Simulation summary

1. bilayer of H-MoSeTe (Se-Mo-Te from the bottom) in AbA CaC stacking, stacking listed bottom to top, anions in uppercase: HSE06-D3(BJ) on r2SCAN+rVV10 geometries (remark: not checked against measurements; sensitive to the layer spacing, which this method didn't relax) energy relative to AbA BcB stacking 14.74 meV per unit cell